{"formula": "O vacancy with added H near the interface of Al2O3 on GaN(0001)", "case": "0.8 Å from the Ga-face GaN (0001) interface (interface 1) into the amorphous Al2O3", "xc": "DFT-HSE06", "remark": "one site in one model; a lower structure may be missing; not checked against measurements", "passivation reaction energy (negative if exothermic) exchanging atoms with H2 molecules (Fermi level at mid-gap of GaN) [eV]": -0.63}